4H-carborundum, vacancy-P pair (V(C)–P(C)), most stable configuration of each charge state by DFT (r2SCAN) (remark: not checked against measurements) -> lowest eigenvalue of the elastic dipole tensor in charge state +1, with the Fermi level at the VBM (positive for lattice expansion) 5.2 eV, intermediate principal double-force moment of the defect (elastic dipole, positive = expansive), charge +1, Fermi level at the top of the valence band 5.4 eV, elastic dipole tensor, max. principal value (q = +1, E_F at VBM, > 0 for expansion) 30.2 eV
gas-phase dissociation 4-NCC6H4NH2 → C6H6N (SMILES Nc1cc[c]cc1) + CN, parent molecule: 4-aminobenzonitrile by B2GP-PLYP-D3(BJ)//ωB97X-D3(BJ) (remark: not checked against measurements) -> D_0 6.14 eV
an adlayer of SiH3 on Si-terminated hexagonal MoSi2(10-11), 1.07 nm² cell by rev-vdW-DF2 (remark: at best metastable in rev-vdW-DF2) -> work function of the adsorbate-covered surface at 4.7 per nm² 4.42 eV, mean Bader partial charge summed over each adsorbate, at 4.7 adsorbates per square nanometer -0.09 e, work function of the adsorbate-covered surface at 5.6 per nm² 4.22 eV, mean Bader partial charge summed over each adsorbate, at 5.6 adsorbates per square nanometer 0.00 e, work function of the adsorbate-covered surface at 6.6 per nm² 4.31 eV, mean Bader partial charge summed over each adsorbate, at 6.6 adsorbates per square nanometer -0.06 e
O-site vacancy in amorphous quaternary In–Ga–Zn–O, In:Ga:Zn = 4:1:1, mean over O sites coordinated by 2 In and 1 Ga by DFT (r2SCAN) (remark: a learned potential made the glass; not checked against measurements) -> ΔE_site relative to the average oxygen site (charge +2) 0.04 eV
*CH3C(CH2)(CH3)NH2 → *CH3C(CH)(CH3)NH2 + *H over Ir(111) by harmonic transition-state theory on RPBE//rev-vdW-DF2 -> log10(k_1/s⁻¹), forward step, T = 200 °C 8.9, log10(k_1/s⁻¹), forward step, T = 300 °C 9.7, log10(k_1/s⁻¹), forward step, T = 400 °C 10.2, log10 of the backward rate constant in site⁻¹ s⁻¹ at 300 °C and unit coverages 7.2
nickel monoaluminide (NiAl) in Pm-3m, Ni-site vacancy at the (112)-plane antiphase boundary, fault vector 1/2[11-1] by DFT (r2SCAN) -> ΔV_rel at a site remote from the fault plane -2.8 Å^3
amorphous InGaZnO4 quenched at 270 K/ps, Zn atom (bonded to 5 O at 1.95 to 2.43 Å), quenched sample no. 4, free of defects by HSE06 on r2SCAN geometries (remark: such values missed their lab check; a learned potential made the glass) -> electric quadrupole interaction constant C_Q(⁶⁷Zn) -22.4 MHz
O vacancy in a stack of amorphous SiO2 sandwiched between Ru(0001) electrodes, with an excess of 1.1 O per nm², in a-SiO2, 8.3 Å from the outermost atomic plane of the electrode at interface 1, coordinated by 2 Si, 10.5×10¹³ cm⁻² by hybrid DFT (HSE06) (remark: one site in one model; run without spin; not checked against measurements) -> defect formation energy at the electrode Fermi level, referenced to O2 molecules 5.44 eV, E_scav(O), this site → interstitial in the electrode interior (negative = exothermic) 6.60 eV, relocation energy of oxygen from this site to the nearest interface (negative if favorable) 2.30 eV
native oxide of tungsten, modeled as amorphous WO3 with 4.1 OH per nm², tricarbonyl(trimethylenemethane)ruthenium adsorbed on a full inhibitor layer of (dimethylamino)trimethylsilane (bound by SiMe3(NMe2) + H* → SiC3H9* + C2H7N; 2.7 per nm²), less one molecule per cell,, A = 1.46 nm² per cell by r2SCAN+rVV10 (remark: not checked against measurements; one patch of a glass that a learned potential made) -> molecular adsorption energy (negative if bound) -0.74 eV
Bi2Nb3S6 in P6_3/mcm, r2SCAN-relaxed structure by LAK + Boltzmann transport with a constant relaxation time (remark: the same calculation in r2SCAN missed its lab check on Hall coefficients for a constant mean free path) -> low-field Hall coefficient R_0 for H ∥ a at T = 295 K 10.3 ×10⁻¹⁰ m³/C, low-field ordinary R_H (295 K, H ∥ c) 39.4 ×10⁻¹⁰ m³/C, ordinary Hall effect (OHE) coefficient averaged over orientations at 295 K (weak field, negative for electrons) 20.0 ×10⁻¹⁰ m³/C
w-Al0.67Sc0.33N(0001) capacitor with NbO2-terminated SrNbO3(001) electrodes under short-circuit boundary conditions, 8 cation planes thick, ordered alloy with zigzag chains of the rarer cation, cubic perovskite SrNbO3 strained to fit the film, abrupt single-domain model, polarity named as it started, at the interface that the polarization points away from by r2SCAN+rVV10 (remark: not checked against measurements; the film didn't stay uniform, so its phase and any polarization are only the starting ones) -> area-normalised count of contacts from film aluminum to electrode niobium 9.6 per nm², min. contact length (film Al to electrode Nb) 2.96 angstrom, average Al(film)–Nb(electrode) bond length 3.21 angstrom, area-normalised count of contacts from film scandium to electrode niobium 8.4 per nm², min. contact length (film Sc to electrode Nb) 3.02 angstrom, average Sc(film)–Nb(electrode) bond length 3.41 angstrom
wurtzite AlN in P63mc, C on N's site next to a vacancy of N, charge +2, atom: N with 5 Al at 1.93 to 2.20 Å, 4.8 Å from the defect by r2SCAN ΔSCF (remark: such values missed their lab check) -> binding-energy shift of the N 1s photoemission peak from its position in the defect-free material 1.40 eV, initial-state N 1s binding-energy shift with respect to the pristine crystal 1.53 eV, final-state term of the N 1s CLS (referenced to the defect-free bulk) -0.13 eV